Computed values

| crystal | space group | theory | result |
|---|---|---|---|
| O7SeTeZn2 | #4 | DFT (r2SCAN) | elastic constant (C44) 18.8 GPa; elastic constant (C55) 28.8 GPa; elastic constant (C66) 24.5 GPa; elastic constant (C15) 17.5 GPa; elastic constant (C25) 7.1 GPa; elastic constant (C35) 19.6 GPa |
| AsP | #12 | r²SCAN+rVV10 | elastic constant (C46) 30.5 GPa |
| P2Ta2V3 | #12 | DFT (r2SCAN) | elastic constant (C44) 146 GPa; elastic constant (C55) 122 GPa; elastic constant (C66) 150 GPa; elastic constant (C15) 11.7 GPa; elastic constant (C25) 6.7 GPa; elastic constant (C35) -1.0 GPa |
| K2N2O5S | #62 | DFT (r2SCAN) | elastic constant (C11) 58.6 GPa; elastic constant (C12) 14.4 GPa; elastic constant (C13) 18.9 GPa; elastic constant (C22) 66.6 GPa; elastic constant (C23) 11.7 GPa; elastic constant (C33) 67.3 GPa |